Simulation summary

When La2C3O9 (R-3c, no. 167) is calculated with HSE06, the calculated band gap Eg is 6.49 eV.
When Lu15Co16Ni17 (F-43m) is calculated with r²SCAN, the maximum on-site magnetic moment is 1.77 Bohr magnetons, the μ_0M_s is 0.37 T, the abs(P(EF)) is 41 % and the E(lowest non-FM order) − E(FM) is 45 meV per magnetic atom.
When the (10-13) surface of Nb5WOs2 (P3121) is calculated with r²SCAN, the surface energy σ is 3.10 J m-2.
We ran PBEsol on pyrochlore Ru2Tl2O7 and found that its heat of formation is -0.95 eV atom⁻¹.
When orthorhombic Ni4B3(311) surface (spin-restricted) is calculated with r²SCAN, the surface energy σ is 2.38 J m-2.
When ordered Hf1.5Zr0.5Si (P-62m, no. 189) is calculated with r²SCAN, the volume per atom is 19.1 Å³ per atom.
When La2Y5Hf6N15 (Cm) is calculated with TASK, the calculated TASK lowest direct band gap minus fundamental band gap is 0.31 eV.
We ran r2SCAN+D4 on CuAlO3H2 (P2_1, no. 4) and found that its volume per atom is 8.1 Å³ per atom.
We ran r²SCAN on Ga2ZnRu (Fm-3m, no. 225) and found that its density ρ is 9.01 g/cm^3, its atomisation energy per atom is 3.33 eV atom⁻¹ and its DOS at EF is 0.576 per eV per atom.
We ran r²SCAN on ReMo3Si8 (C2/m, no. 12) and found that its volume per atom is 13.2 Å³ per atom.
We ran r2SCAN+rVV10 on Cs2Ba2SrO4 (P-3m1) and found that its density ρ is 5.49 g/cm^3, its signed distance to the hull of all other phases (positive above) is 26 meV atom⁻¹ and its atomisation energy per atom is 4.46 eV atom⁻¹.
We ran HSE06 on Al2YLuO6 (Ibca, no. 73) and found that its calculated minimum vertical gap between the valence and conduction bands is 6.25 eV and its calculated electronic band gap Eg with SOC included is 6.16 eV.
Measurements on MoC (phase not stated) find a work function of 3.8 eV. We ran PBEsol on the (105) surface of MoC (Immm) and found that its E_vac − EF is 4.69 eV.
We ran HSE06 on Na2Li7As3 (P-3m1) and found that its calculated minimum vertical gap between the valence and conduction bands is 2.62 eV and its calculated electronic band gap Eg with SOC included is 1.65 eV.
We ran r²SCAN on HfSiAs(001) surface (I4/mmm, no. 139) and found that its surface energy σ is 0.99 J m-2.
We ran r2SCAN+rVV10 on dicalcium diphosphate (Ca2P2O7) (C2/c, no. 15) and found that its shear modulus of elasticity is 46 GPa and its modulus of elasticity is 117 GPa.
When CuHgSiPS2 (C2221) is calculated with HSE06, the calculated band gap Eg is 1.85 eV.
We ran r²SCAN on ScMgFe2Ir4 (P4/mmm) and found that its maximum on-site magnetic moment is 3.52 Bohr magnetons, its μ_0M_s is 0.91 T, its abs(P(EF)) is 80 % and its E(lowest non-FM order) − E(FM) is 154 meV per magnetic atom.
When CrV3Ti2B2C4 (Pmmn, no. 59) is calculated with r²SCAN, the volume per atom is 9.2 Å³ per atom.
When Sc2BaGe2 (I4/mmm, no. 139) is calculated with r2SCAN+rVV10, the volume per atom is 27.3 Å³ per atom.
When SnBeCu2Te4 (I-4, no. 82) is calculated with HSE06+D3, the calculated band gap Eg is 0.91 eV.
We ran r²SCAN on potassium aluminum double tungstate (KAlW2O8) (P-3m1, no. 164) and found that its density ρ is 4.96 g/cm^3, its signed distance to the hull of all other phases (positive above) is 11 meV atom⁻¹ and its atomisation energy per atom is 6.15 eV atom⁻¹.
When the (02-27) surface of SrCa3P2I2 (R-3m) is calculated with r²SCAN, the surface energy σ is 0.43 J m-2.
When Ni(HCO2)2·2H2O (P21/c) is calculated with r2SCAN+U, the heat of formation is -1.09 eV atom⁻¹.